Calculated properties

According to RPBE on rescaled rev-vdW-DF2 geometries, Si substituting for one Sc atom at a depth of 4.9 Å in Al/Sc-terminated Al3Sc(111) (remark: the same calculation in rev-vdW-DF2 missed its lab check on pure metals) has a substitution energy (Si taken from solid Si, Sc returned to solid Sc) of 2.96 eV.
At the optB88-vdW//rev-vdW-DF2 level, the reaction Cu(acac)2* → Cu(CH3C(O)CHC(CH2)O)(acac)* + H* on Al-terminated θ-CuAl2(001) precovered with 21.9 Cu per nm² (1.83 nm² cell, acac: acetylacetonate) (remark: the same calculation in rev-vdW-DF2 missed its lab check on clean surfaces' barriers; counts from the reactant's rearranged layer; the top may be too high, as its layer is in a higher form than the reactant's; the layer is metastable) shows an energy of the transition state relative to the gas-phase reactant of -2.58 eV.
At the scalar-relativistic r²SCAN level, a pair of neutral Sc and Os atoms in vacuum (lowest electronic state found, unrestricted calculation) shows a net number of unpaired spins (0.7 Å apart) of 1, a net number of unpaired spins (0.8 Å apart) of 1, a net number of unpaired spins (0.9 Å apart) of 1, a net number of unpaired spins (1 Å apart) of 1, a net number of unpaired spins (1.1 Å apart) of 1 and a net number of unpaired spins (1.2 Å apart) of 1.
According to binary-encounter-Bethe (BEB) theory on Hartree-Fock orbitals with an ωB97M-V threshold, gaseous IrCp(C4H6) (name: (butadiene)(cyclopentadienyl)iridium) (remark: not checked against measurements; Hartree-Fock's electronic state may differ from DFT's) has a peak total electron-impact ionization cross section of 26.5 Å² and an electron energy at the peak of the ionization cross section of 74 eV.
At the transition-state theory on r²SCAN+rVV10 level, bis(cyclopentadienyl)dihydridomolybdenum adsorbed on a full inhibitor layer of acetylacetone (enol) (bound by Hacac + OH* → C5H7O2* + H2O; 3.6 per nm²), less one molecule per cell, on amorphous Al2O3 with 7.2 OH per nm² (1.11 nm² cell, gas at 10 Pa) (remark: not checked against measurements; one patch of a glass that a learned potential made; the slab has a lower form; with estimated vibrations) shows a log10 of the equilibrium fractional coverage by the intact molecule, ignoring reactions (250 °C) of -7.6.
At the DD-r²SCAN level, a complex of O incorporated on the N sublattice and O incorporated on the N sublattice in wurtzite aluminium nitride (lowest-energy structure taken separately for each charge) (remark: the pair may not be bound; not checked against measurements) shows a transition level above valence band (+2/0) of 4.89 eV, a pressure coefficient of the transition level's height above the valence band (+2/0) of 20 meV/GPa and a pressure coefficient of the transition level's depth below the conduction band (+2/0) of 24 meV/GPa.
At the r²SCAN level, interstitial O in cubic yttrium sesquioxide [Ia-3, #206] (net charge -2 e) (remark: such values missed their lab check, which had only other elements) shows an initial-state Y 3d binding-energy shift from the perfect crystal (mean over 3 atoms 2.2 Å from the defect's centre, the lower in value of 2 sorts there) of -0.71 eV and an initial-state Y 3d binding-energy shift from the perfect crystal (one atom 2.2 Å from the defect's centre, the higher in value of 2 sorts there) of -0.63 eV.
At the HSE06 level, an As_2O≡Ga• centre near the interface of Al2O3 on Ga-terminated GaAs(001) (GaAs side, 0.7 Å from interface 1, i.e. the upper (001) face of GaAs with cation termination meeting Al2O3) (remark: one site in one model; this method failed its lab check on Si and SiC) shows an effective correlation energy U (charge 0) of -0.03 eV.
According to harmonic transition-state theory on RPBE//rev-vdW-DF2, the surface reaction SiH(CH3)2_ads → Si(CH3)2_ads + H_ads on single-crystal Ru(0001) has a log10 of the backward rate constant in s⁻¹ (300 °C, per site at unit coverages) of 12.5.
At the ωB97M-V//ωB97X-D3(BJ) level, the gas-phase ion-pair formation e⁻ + MoCl(NH2) → Mo(NH2)⁺ + Cl⁻ + e⁻ (remark: not checked against measurements) shows a thermochemical threshold energy at 0 K of 7.61 eV.
According to RPBE//rev-vdW-DF2, IrF* dissociation to Ir* and F* on the Ir(211) surface has an activation barrier from the adsorbed reactant of 0.88 eV.
According to r²SCAN+rVV10, free-standing 2H-MoTe2 monolayer with Cr at the Te site (remark: such values missed their lab check) has a transition level above valence band (+1/0) of 0.02 eV, a transition level below conduction band (+1/0) of 1.15 eV, a transition level relative to the vacuum level (+1/0) of -5.05 eV, a transition level above valence band (0/-1) of 0.67 eV, a transition level below conduction band (0/-1) of 0.51 eV and a transition level relative to the vacuum level (0/-1) of -4.41 eV.
According to r²SCAN with a full core hole, an O atom (neighbours In at 2.03 Å (which has 4 O), In at 2.12 Å (5 O), In at 2.25 Å (5 O), In at 2.30 Å (6 O); 1.85 Å from the defect) at an O vacancy (charge +2; the missing O was bonded to 2 In and 1 Zn; nearest metals In at 2.3 Å, In at 2.4 Å, Zn at 2.8 Å, In at 2.8 Å and In at 3.1 Å) in amorphous oxide with a metal composition of In:Ga:Zn = 2:1:2 (1 eV line broadening, absolute energy scale set by the measured peak of ZnO) (remark: such values missed their lab check; a learned potential made the glass) has an onset of the O K-edge absorption (where the cross-section reaches 0.25 Mb) of 531.77 eV, a centroid of the O K-edge absorption (over 528 to 548 eV) of 538.46 eV, a peak energy of the O K-edge absorption (1st of 3 peaks) of 533.1 eV, a peak energy of the O K-edge absorption (2nd of 3 peaks) of 539.2 eV and a peak energy of the O K-edge absorption (3rd of 3 peaks) of 542.0 eV.
According to transition-state theory on r²SCAN-D4//PBE0-D3(BJ), the gas-phase reaction Pd(iPr-amd)2 + H2O → Pd(OH)(iPr-amd) + HiPr-amd (iPr-amd: N,N'-diisopropylacetamidinato) (remark: not checked against measurements; the saddle lies below the separated products; the barrier from the reactants' complex may be much higher) has a log10 of the rate per molecule in s⁻¹ under 100 Pa of the co-reactant (200 °C) of -0.5, a log10 of the rate per molecule in s⁻¹ under 100 Pa of the co-reactant (300 °C) of 0.1 and a log10 of the rate per molecule in s⁻¹ under 100 Pa of the co-reactant (400 °C) of 0.4.
At the r²SCAN+rVV10//rev-vdW-DF2 level, the reaction C2H2* → 2 CH* on Si-terminated hexagonal MoSi2(10-11) (remark: the same calculation in rev-vdW-DF2 missed its lab check; a much lower path may exist) shows an activation barrier from the adsorbed reactant of 1.80 eV and an energy of the transition state relative to the gas-phase reactant of -1.19 eV.
At the rev-vdW-DF2 level, SiH3N(CH3)2 adsorbed on Ni/Si-terminated NiSi(111) precovered with 1.7 CH2CHCH2 per nm² (1.16 nm² cell) (remark: an adsorbed state may be short-lived) shows a longest Si-H bond length within the adsorbate of 1.80 Å.
At the ωB97M-V//ωB97X-D3(BJ) level, dissociative ionization of gaseous WClBr2 into WBr2 + Cl⁺ + 2 e⁻ by electron impact (remark: not checked against measurements) shows a thermochemical threshold energy at 0 K of 17.42 eV.
At the r²SCAN+rVV10 level, an isolated Ti atom on unsupported graphene with a divacancy whose rim has 4 C sites occupied by O (remark: this method missed its lab check) shows an energy relative to the free atom (at the transition state for passing through) of -1.95 eV, an energy relative to bulk Ti (at the transition state for passing through) of 2.93 eV and an energy relative to an adatom on the pristine sheet (at the transition state for passing through) of -0.45 eV.
According to transition-state theory on rev-vdW-DF2//r²SCAN+rVV10, TiCl4 adsorbed on a full inhibitor layer of aniline (bound by aniline + OH* → C6H6N* + H2O; 2.7 per nm²), less one molecule per cell, on amorphous TiO2 film surface with an areal OH density of 4.1/nm² (1.46 nm² supercell, gas pressure 10 Pa) (remark: not checked against measurements; one patch of a glass that a learned potential made; with estimated vibrations) has a log10 of the equilibrium fractional coverage by the intact molecule, ignoring reactions (250 °C) of 0.0.
According to RPBE on rescaled rev-vdW-DF2 geometries, Al in place of one Si atom 0.4 Å below the Si-terminated NbSi2(10-12) surface (remark: the same calculation in rev-vdW-DF2 missed its lab check on pure metals) has a substitution energy (Al taken from solid Al, Si returned to solid Si) of 0.37 eV and a segregation energy (from the like site 4.1 Å deep, negative if this site is favored) of 0.02 eV.
At the r²SCAN level, an O atom (bonded to 1 Ga and 3 Zn; 3.65 Å from the defect) at interstitial H (charge +1; as a hydroxyl; nearest metals Zn at 2.5 Å, Ga at 2.5 Å, In at 2.6 Å, Ga at 2.7 Å and In at 2.8 Å) in amorphous oxide with a metal composition of In:Ga:Zn = 2:1:1 (remark: not checked against measurements; a learned potential made the glass; without the cell's charged background, about 0.2 eV higher per unit of positive charge; with the core hole its sign may differ) shows an initial-state O 1s binding-energy shift (relative to its element's mean in the defect-free film) of 0.43 eV and an initial-state O 1s binding-energy shift (relative to the same atom without the defect) of -0.07 eV.
According to rev-vdW-DF2//r²SCAN+rVV10, the reaction [CH3O3S]* + HfCp(NMe2)3 → NMe2* + [CH3O3S]Hf(C5H5)(NMe2)2 (HfCp(NMe2)3 = (cyclopentadienyl)tris(dimethylamido)hafnium) at a full inhibitor layer of methanesulfonic acid (bound by MeSO3H + NH2* → CH3SO3* + NH3; 3.4 per nm²), less one molecule per cell, on a-Si3N4 slab terminated by NH2 (4.3 nm⁻²) and NH (4.3 nm⁻²) (1.16 nm² of surface per supercell) (remark: not checked against measurements; a higher saddle may lie on the way; an unconfirmed saddle; its edge-sharing tetrahedra may be unusually reactive; one patch of a glass that a learned potential made; the slab has a lower form) has a transition-state energy (relative to the separated reactants) of 2.44 eV and an activation barrier (from the adsorbed state) of 3.30 eV.
At the ωB97M-V//ωB97X-D3(BJ) level, the gas-phase DEA channel In(SiH3) + e⁻ → In⁻ + SiH3 (remark: not checked against measurements; an atom's spin-orbit lowering may be too small) shows a thermochemical threshold energy at 0 K of 1.83 eV.
According to RPBE//rev-vdW-DF2, the elementary step MoI4* + SiH3* → MoI3* + SiH3I* on Si-terminated Mo3Si(110) (remark: a lower minimum lies just before the saddle; only an estimate, as no saddle converged) has an activation barrier from the separately adsorbed reactants of 1.01 eV.
At the HSE06 level, B4 Lu1 Ni1 [Pbam, #55] (crystal structure from r2SCAN, cell edges c, a, b in order of increasing length) shows a ballistic conductance per area (across the (001) plane) of 0.561 ×10¹⁵ S/m², a ballistic conductance per area (across the (100) plane) of 0.401 ×10¹⁵ S/m², a ballistic conductance per area (across the (010) plane) of 0.281 ×10¹⁵ S/m², a ballistic conductance per area (across the (110) plane) of 0.377 ×10¹⁵ S/m², a ballistic conductance per area (across the (101) plane) of 0.525 ×10¹⁵ S/m² and a ballistic conductance per area (across the (011) plane) of 0.547 ×10¹⁵ S/m².
According to B2GP-PLYP-D3(BJ)//ωB97X-D3(BJ), the gas-phase dissociative electron attachment e⁻ + AlH2(NMe2) → AlH2 + NMe2⁻ (remark: not checked against measurements) has a thermochemical threshold energy at 0 K of 3.62 eV.
According to r²SCAN+rVV10, a single Cu adatom on Cu(111) with Al in a quarter of its top layer (remark: the added element's arrangement is assumed) has a distance to the nearest Cu atom (at the easiest hop's saddle) of 2.27 Å, a height above the clean surface's outermost atom (at the easiest hop's saddle) of 1.71 Å, a Bader charge (at the easiest hop's saddle) of -0.27 e and a magnitude of its Hirshfeld spin moment (at the easiest hop's saddle) of 0.00 μB.
At the RPBE//r²SCAN+rVV10 level, the reaction BCl3 → BCl2* + Cl* (dissociative adsorption) on bare W(110) surface (slab model with a 1.13 nm² lateral cell) (remark: r2SCAN+rVV10 missed its lab check on barriers) shows an activation barrier (from the adsorbed state) of 0.14 eV, a transition-state energy (relative to the separated reactants) of -0.71 eV and a reverse barrier of 0.89 eV.
According to r²SCAN, brittle cleavage parallel to the (100) crystallographic plane of columbium [Im-3m, #229] (cut across the 1.65 Å interlayer gap) (remark: not checked against measurements) has a relaxed work of separation (both faces together, in the 1×1 cell) of 4.92 J/m², a rigid work of separation (both faces together, unrelaxed) of 5.36 J/m², a peak traction (in rigid separation) of 29.4 GPa, an opening at the peak traction of 0.8 Å and a rigid work of separation per broken bond of 0.61 eV.
At the HSE06 on r²SCAN geometries level, an In atom (bonded to 6 O; to 5 O without the defect; 2.59 Å from the defect) at interstitial H (charge -1; as a hydroxyl; nearest metals In at 2.6 Å, In at 2.6 Å, Ga at 2.7 Å, Zn at 2.8 Å and In at 3.1 Å) in amorphous oxide with a metal composition of In:Ga:Zn = 3:1:2 (remark: such values missed their lab check, which had only other elements; a learned potential made the glass; it may ionize in a larger cell; metals trap two of the electrons, and in HSE06 such forms are almost never as stable as charge +1) shows a quadrupole coupling C_Q of ¹¹⁵In of 135 MHz.
At the HSE06 level, a regular Si-O bond near the interface of amorphous SiO2 on amorphous InGaZnO4 (model 2) (2.1 Å into the amorphous SiO2 from interface 1, total charge 0, reaction: Si-O + a free H atom → Si• + H-O) (remark: one path at one site in one model; an end point may not be fully relaxed; the path dips below its end; not checked against measurements) shows an energy of the final state relative to the neutral site alone and a free H atom of 0.46 eV.
At the DLPNO-CCSD(T)/CBS//B3LYP-D4 plus ωB97M-V/SMD solvation level, the silicon nitride wet-etch step in which H2O cleaves the Si-N bond of the model cluster SiF3-NHSiH3 in aqueous solution (+3 explicit H2O, pure H2O, associative) (remark: this method missed its lab check; the change with temperature is unreliable; ωB97M-V's Si-N barriers are far below those from measured etch rates) shows a log10 of the Eyring rate per bond in s⁻¹ (80 °C, in pure water) of 7.1 and a log10 of the Eyring rate per bond in s⁻¹ (160 °C, in pure water) of 6.8.